{"compound": "ScGa4AlP6", "space_group": "P3m1", "method": "DD-RSH-CAM", "computed minimum direct band gap [eV]": 2.601}